HfN in Fm-3m, cubic, aluminum impurity atoms dissolved, rich limits set by the pure elements or spontaneous vacancies, ignoring other compounds
functional: optB86b-vdW on r2SCAN geometries
remark: the same calculation in r2SCAN missed its lab check
equilibrium activation energy for diffusion by the Hf vacancy mechanism, relative to its most stable site (Hf-rich limit): 5.75 eV
activation energy for N-vacancy-mediated diffusion at equilibrium under Hf-rich conditions, referenced to the most stable site: 5.69 eV
activation energy for Hf-vacancy-mediated diffusion at equilibrium under N-rich conditions, referenced to the most stable site: 4.09 eV
equilibrium activation energy for diffusion by the N vacancy mechanism, relative to its most stable site (N-rich limit): 10.67 eV

HfC in Fm-3m, cubic, copper impurity atoms dissolved, rich limits set by the pure elements or spontaneous vacancies, ignoring other compounds
functional: optB86b-vdW on r2SCAN geometries
remark: the same calculation in r2SCAN missed its lab check; this route is in doubt
equilibrium activation energy for diffusion by the Hf vacancy mechanism, relative to its most stable site (Hf-rich limit): 14.91 eV
activation energy for Hf-vacancy-mediated diffusion at equilibrium under C-rich conditions, referenced to the most stable site: 10.66 eV

HfB2 in P6/mmm, hexagonal, ruthenium impurity atoms dissolved, rich limits set by the pure elements or spontaneous vacancies, ignoring other compounds
functional: RPBE on r2SCAN geometries
remark: the same calculation in r2SCAN missed its lab check; may not be converged with the cell's size; this route is in doubt
equilibrium activation energy for diffusion by the Hf vacancy mechanism, relative to its most stable site (Hf-rich limit): 8.95 eV
activation energy for Hf-vacancy-mediated diffusion at equilibrium under B-rich conditions, referenced to the most stable site: 6.02 eV